Computed values

According to transition-state theory on optB88-vdW//r²SCAN+rVV10, the reaction O-H* + SiH4 → O-SiH3* + H2 on methylated a-SiO2 slab modeling SiOCH, bearing 2.8 Si-CH3 groups and 1.4 OH groups per nm² (at a gas pressure of 10 Pa, in a 1.45 nm² simulation cell) (remark: not checked against measurements; one patch of a glass that a learned potential made; the slab may have a lower form) has a log10[k_des(product) (s⁻¹)] at 250 °C of 12.1.
At the transition-state theory on r²SCAN+rVV10 level, the reaction N-H* + HfCl4 → N-HfCl3* + HCl at a full inhibitor layer of 1,2,4-triazole (bound by triazole + NH2* → C2H2N3* + NH3; 3.4 per nm²) on a-Si3N4 with an areal density of 4.3 per nm² for NH2 and 4.3 per nm² for NH (at a gas pressure of 10 Pa, in a 1.16 nm² simulation cell) (remark: not checked against measurements; its edge-sharing tetrahedra may be unusually reactive; one patch of a glass that a learned potential made; the slab has a lower form; with estimated vibrations) shows a log10[k_des(product) (s⁻¹)] at 250 °C of 12.8 and a log10 of the reactive uptake coefficient at 250 °C of -9.0.